DFT results

According to r2SCAN+rVV10, the PtSn2 (110)/Cu2CdGeTe4 (001) interface (remark: this method failed a lab check: work of separation) has a work of separation W_sep of 0.69 J/m2.
At the r2SCAN+rVV10 level, Ag (111) on top of YF3 (001) (remark: this method failed a lab check: a work of adhesion's change between two substrates) shows a work of separation W_sep of 0.52 J/m2, a Wad (capped at 2γ_metal) of 0.52 J/m2 and a Young contact angle θY of 125 degrees.
At the r2SCAN+rVV10 level, the Bi2Se3 (0001)/t-HfO2 (101) interface shows a work of separation W_sep of 0.31 J/m2, a minimum interfacial distance of 3.07 Å and an interface dipole potential of -0.24 eV.
At the r2SCAN+rVV10 level, Pbam Y4C5(100) on Fm-3m ZrO2(111) (remark: this method failed a lab check: work of separation) shows a work of separation W_sep of 1.20 J/m2.